Computed values

gas-phase protolysis TaCp(CO)4 + HCOOH → Ta(HCOO)(CO)4 + CpH by ωB97M-V//ωB97X-D3(BJ) → Eckart tunnelling correction κ for the highest-energy TS at 100 °C 4.7, Eckart tunnelling correction κ for the highest-energy TS at 200 °C 2.4, Eckart tunnelling correction κ for the highest-energy TS at 300 °C 1.8, Eckart tunnelling correction κ for the highest-energy TS at 400 °C 1.5
tungsten (Pm-3n), Ga at a substitutional site, lowest-energy inequivalent site by optB86b-vdW on r2SCAN geometries (remark: not checked against measurements) → heat of solution of Ga from bulk gallium 0.60 eV
amorphous In-Zn oxide (In:Zn = 1:2), O atom (bonded to 4 Zn; 3.04 Å from the defect) at an O vacancy holding one H (charge -1; as H on metal; the missing O was bonded to 4 Zn; nearest metals Zn at 1.8 Å, Zn at 1.8 Å, Zn at 2.0 Å, Zn at 2.1 Å and Zn at 2.9 Å) by r2SCAN (remark: not checked against measurements; a learned potential made the glass; it may ionize in a larger cell; metals trap two of the electrons, and in HSE06 such forms are almost never as stable as charge +1; without the cell's charged background, about 0.2 eV higher per unit of positive charge; with the core hole its sign may differ) → initial-state O 1s core-level binding energy shift relative to the O average in the defect-free film 0.67 eV, initial-state chemical shift of the O 1s XPS binding energy from the same atom's defect-free value 0.08 eV
Sc substitutional at the Se site of freestanding single-layer 2H-WSe2 by rev-vdW-DF2 → ground-state charge for electron chemical potential at midgap 0.00 e
SiO2/Si(001) interface with a nearby oxygen vacancy, layer: amorphous SiO2, distance from interface 2: 3.1 Å, bonded atoms: 2 Si by TASK (remark: one site in one model; shallow levels aren't counted) → defect charge stable across the Si bandgap 0.00 e
pseudomorphic Si0.5Ge0.5/Si(001), Si atom (bonded to 2 Si at 2.38 Å and 1 Ge at 2.56 Å; 2.0 Å from the defect's centre; 0.7 Å into the Si from the interface) at a Si vacancy (charge -1; spin moment 1 μB; 0.7 Å into the Si0.5Ge0.5 from the interface) in a stack by HSE06 (remark: one small model of the interface) → ground-state Si partial charge from intrinsic atomic orbitals 0.05 e
amorphous In-Ga oxide (In:Ga = 1:2), In atom (neighbours O at 2.10, 2.14, 2.16, 2.43 and 2.44 Å; nearest metal Ga at 2.90 Å; 3.36 Å from the defect) with the most spin in its sphere at an O vacancy holding one H (charge 0; as H on metal; the missing O was bonded to 1 In and 2 Ga; nearest metals Ga at 1.7 Å, Ga at 1.9 Å, Ga at 3.0 Å, Ga at 3.2 Å and In at 3.3 Å) by r2SCAN (remark: a learned potential made the glass; it may ionize in a larger cell; this form is never the stable one in HSE06) → local s spin magnetization inside the PAW sphere 0.086 electrons, α minus β p-electron population in the atom's PAW sphere 0.043 electrons, d spin density integrated over the atom's PAW sphere 0.011 electrons
amorphous In-Ga-Zn oxide (In:Ga:Zn = 1:1:2), O atom (bonded to 2 In and 1 Zn; to 3 In without the defect; 2.96 Å from the defect) at interstitial H (charge -1; as H on metal; nearest metals Zn at 1.6 Å, Ga at 1.8 Å, Zn at 2.9 Å, Ga at 3.0 Å and Ga at 3.3 Å) by LAK on r2SCAN geometries (remark: such values missed their lab check; a learned potential made the glass; usually not the lowest form at this charge; includes a lasting rearrangement of the glass) → ¹⁷O QCC (C_Q) 4.57 MHz
In-Ga-Zn oxide (amorphous, 5:1:3 metal atomic ratio), O atom (neighbours Zn at 2.01 Å (which has 4 O), In at 2.09 Å (5 O), Zn at 2.15 Å (5 O), In at 2.15 Å (5 O); 2.88 Å from the defect) at interstitial H (charge -1; as H on metal; nearest metals In at 1.8 Å, In at 1.9 Å, Zn at 2.8 Å, Ga at 2.9 Å and Zn at 3.2 Å) by LAK on r2SCAN geometries (remark: such values missed their lab check; a learned potential made the glass; usually not the lowest form at this charge) → ¹⁷O QCC (C_Q) -2.07 MHz, η (EFG) 0.68
ordered AlSb0.5As0.5 (P-4m2), Ni at an interstitial site, ordered phase of the alloy by r2SCAN+rVV10 with HSE06 band edges (remark: a lower state may be missing; spin-orbit coupling matters here, and is left out; less sure for a partly filled d or f shell; a charge may not be stable) → (+2/+1) level relative to the valence band maximum 0.01 eV, (+2/+1) level's depth below the conduction band minimum 1.33 eV
NH2 on the methylcyclopentadienyl-modified Ir(211) slab (initial MeCp surface density 1.6 per nm²), surface cell area 1.82 nm² by optB88-vdW//rev-vdW-DF2 (remark: the same calculation in rev-vdW-DF2 missed its lab check on clean surfaces; the clean surface's cell may differ in width) → change in adsorption energy relative to the clean surface (positive = weaker binding) 0.18 eV
zinc(II) oxide, Zn vacancy adjacent to a Cu dopant on a Zn site, μ_tot(q = 0) = 3 μB, μ_tot(q = -1) = 2 μB by r2SCAN + one-dimensional multiphonon theory with HSE06 coupling (remark: such values missed their lab check badly, and real capture can be far faster) → direct NMP electron capture cross section, 300 K, charge state 0 2.2e-20 cm²